PBEsol predicts that the (110) facet of L21 MnNi2Al (film thickness 6.1 Å) has a surface energy of 2.02 J m-2.
revTPSS gives Sc2GaN3 (I4/mmm) a computed band-gap energy of 0.45 eV.